The (110) surface of Sc3VRu4 in P4/mmm (10.9 Å film) was studied in PBEsol, where its surface energy σ equals 2.19 J/m^2.

A (1 0 0)-oriented surface of orthorhombic IrAsTe in No. 31 (thickness t = 13.8 Å) was studied in sX-LDA (remark: doubtful: it includes the strain energy of another functional's geometry), where its surface energy σ equals 1.46 J/m^2.

The (110) surface of Mg4ZnGa in P4/mmm (6.9 Å film) was studied in vdW-DF-C09 (remark: doubtful: it includes the strain energy of another functional's geometry), where its surface energy σ equals 0.97 J/m^2.

Within HISS+SOC, a (1 0 0)-oriented surface of orthorhombic BaMgAuGa2 in No. 44 (thickness t = 4.5 Å) (remark: doubtful: it includes the strain energy of another functional's geometry) is found to have a surface energy σ of 0.72 J/m^2.

Within PBEsol, a (11-20)-oriented surface of V2CSn MAX phase (thickness t = 6.2 Å) is found to have a surface energy σ of 2.31 J/m^2.

Within r2SCAN, a (0 0 1)-oriented surface of orthorhombic Cs2MnSnTe4 in No. 70 (thickness t = 12.7 Å) (remark: doubtful: it includes the strain energy of another functional's geometry) is found to have a surface energy σ of 0.09 J/m^2.

A (1 0 0)-oriented surface of tetragonal CaAuCuGe2 in No. 119 (thickness t = 8.5 Å) was studied in r2SCAN, where its surface energy σ equals 0.97 J/m^2.

Within MACE-MPA-0+D3(BJ) (machine-learned potential), a (1 0 0)-oriented surface of orthorhombic barium metaniobate (BaNb2O6) in No. 55 (thickness t = 9.1 Å) is found to have a surface energy σ of 0.92 J/m^2.

Within r2SCAN, a (11-20)-oriented surface of rhombohedral Y2PdSe in No. 166 (thickness t = 3.9 Å) is found to have a surface energy σ of 0.97 J/m^2.

Within SevenNet-l3i5 (machine-learned potential), a (0 0 1)-oriented surface of orthorhombic SrMgSn in No. 62 (thickness t = 4.4 Å) is found to have a surface energy σ of 0.51 J/m^2.

Within PBEsol, the (100) surface of Mo2N in Pmmn (7.2 Å film) is found to have a surface energy σ of 2.96 J/m^2.

A (0 1 0)-oriented surface of orthorhombic Co5NiGa6 in No. 65 (thickness t = 18.1 Å) was studied in WC (remark: doubtful: it includes the strain energy of another functional's geometry), where its surface energy σ equals 1.56 J/m^2.

Within rev-vdW-DF2, a (11-20)-oriented surface of trigonal GaB3N3P in No. 156 (thickness t = 7.2 Å) (remark: doubtful: it includes the strain energy of another functional's geometry) is found to have a surface energy σ of 0.21 J/m^2.

A (1 1 0)-oriented surface of tetragonal Mg2ZnN2 in No. 139 (thickness t = 8.8 Å) was studied in r2SCAN, where its surface energy σ equals 0.72 J/m^2.

Within TM, a (1 0 0)-oriented surface of tetragonal LaAg2Sn2 in No. 139 (thickness t = 9.0 Å) (remark: doubtful: it includes the strain energy of another functional's geometry) is found to have a surface energy σ of 1.24 J/m^2.

A (1 1 0)-oriented surface of monoclinic WIr3Co2 in No. 12 (thickness t = 7.6 Å) was studied in r2SCAN, where its surface energy σ equals 2.97 J/m^2.

Within r2SCAN, the (110) surface of Hf4CuZn in P4/mmm (6.7 Å film) is found to have a surface energy σ of 2.09 J/m^2.

Within r2SCAN-L, a (0 0 1)-oriented surface of monoclinic vanadium tetraphosphide (VP4) in No. 12 (thickness t = 9.8 Å) (remark: doubtful: it includes the strain energy of another functional's geometry) is found to have a surface energy σ of 1.29 J/m^2.

Within r2SCAN+SOC, a (1 0 0)-oriented surface of tetragonal Y2Pt2Bi in No. 127 (thickness t = 11.8 Å) (remark: doubtful: it includes the strain energy of another functional's geometry) is found to have a surface energy σ of 1.21 J/m^2.

Within PET-OMAD-S (machine-learned potential), the (010) surface of NaAuSe2 in P21/c (4.2 Å film) is found to have a surface energy σ of 0.36 J/m^2.

Within PBEsol, a (11-20)-oriented surface of rhombohedral BaPtGa2 in No. 166 (thickness t = 4.3 Å) is found to have a surface energy σ of 0.83 J/m^2.

A (11-20)-oriented surface of rhombohedral Ga3Al2P4Sb in No. 160 (thickness t = 3.9 Å) was studied in HSE06, where its surface energy σ equals 0.57 J/m^2.

A (0 0 1)-oriented surface of α-BaCu2Se2 (thickness t = 16.0 Å) was studied in PBEsol, where its surface energy σ equals 0.69 J/m^2.

Within PBEsol, a (1 0 0)-oriented surface of orthorhombic CuBiS2 in No. 43 (thickness t = 7.6 Å) is found to have a surface energy σ of 0.23 J/m^2.